{"formula": "Si6 Ta1 V2", "sg": "C222", "case": "Hf_Ta defect, 1 in 4", "xc": "HSE", "near-Fermi-level density of states (DOS, window half-width ≈ 0.4 eV) [states/eV per atom]": 0.271}